Simulation summary

formula  space group  case  method  remark  result  observed
Ca2Ag2Al  Immm  -  DFT-r2SCAN  -  calculated energy gap 0.00 eV  -
NaSbTe2  R3m  -  r2SCAN+D4  -  volume 31.8 Å^3/atom  -
MgCdSc8Zr2  I4/mmm  -  SCAN+rVV10  -  calculated energy gap 0.00 eV  -
Zr2TiAu  P4/mmm  -  PET-OMat-S (machine-learned potential)  -  volume 20.1 Å^3/atom  -
Fe5Ni  P4/mmm  -  r2SCAN-L  not the ground state; doubtful: it includes the strain energy of another functional's geometry  E_f 0.03 eV atom⁻¹  -
Mg4ZnHgO6  C2/m  -  MACE-MPA-0 (machine-learned potential)  -  VRH shear modulus G 61.73 GPa; Young's modulus (Voigt–Reuss–Hill average) 161.2 GPa; highest Γ-point phonon frequency of the simulation cell 537.8 cm^-1; Voigt-Reuss-Hill Poisson ratio ν_VRH 0.306; aggregate compressional wave velocity V_P 6.080 km s⁻¹; transverse elastic wave velocity in the polycrystal 3.217 km s⁻¹  -
P4SeS  P-1  -  rVV10  -  volume 21.7 Å^3/atom  -
CoAl7  Fm-3m  same cell size and shape as CoPd7  SOGGA  -  net magnetization 0.00 μB per atom  -
NbNiSi  I4/mmm  -  DFT-r2SCAN  -  phonon-limited in-plane resistivity ρ_ab at 300 K 34.31 micro-ohm cm; 300 K lattice-scattering resistivity along c 20.19 micro-ohm cm; λ_e-ph 0.249; electronic mean free path ℓ at 300 K 5.874 nm  -
ScGaAl2N4  P3m1  at 3 GPa  DFT-HSE06  -  calculated energy gap 4.08 eV  -
1T-PtS2  -  (10-10) plane strained biaxially by +3%  GFN1-xTB (tight binding)  -  lowest ω_opt(Γ) (< 0 if imaginary) -325.2 cm^-1  -
Hf2Si  P63/mmc  -  DFT-HSE06  doubtful: it includes the strain energy of another functional's geometry  E_f -0.48 eV atom⁻¹  Hf2Si (I4/mcm): formation enthalpy = -188.3 kJ/mol